DFT results

rev-vdW-DF2 run on RbSi₂ (P-3m1) finished: density = 2.92 g cm⁻³, E_hull (compound itself excluded from the hull) = 75 meV per atom, total density of states (TDOS) at EF = 0.37 per eV per atom
PBEsol run on Na₃W₂O₇ (Cmc2₁) finished: incompressibility = 104 GPa
Boltzmann equation in r²SCAN+rVV10 run on Al₂TeS₄ (I4/m), temperature: 300 finished: average lattice thermal conductivity at 300 K (r2SCAN+rVV10) = 7.5 W/(m·K), minimum over directions of the lattice thermal conductivity κl at 300 K from r2SCAN Boltzmann transport = 6.44 W/(m·K), lattice thermal conductivity anisotropy ratio κ_max/κ_min at 300 K (BTE, r2SCAN) = 1.49, mean relative spectral width of the phonon modes at 300 K from Boltzmann transport theory at the r²SCAN level = 1.51 %, coherence fraction κC/(κP + κC) at 300 K from r2SCAN BTE calculations = 1.69 %
HSE06 run on MgCdZnAs₂ (I4₁/acd) finished: theoretical VBM–CBM gap = 0.95 eV